{"compound": "Zn2SrF6(11-20) slab", "space_group": "P-31m", "system": "5.3 Å thick", "method": "optB88-vdW", "remark": "doubtful: it includes the strain energy of another functional's geometry", "surface energy σ [J/m^2]": 0.6}